r²SCAN run on FeAl3O6 (R3) finished: computed energy band gap = 1.94 eV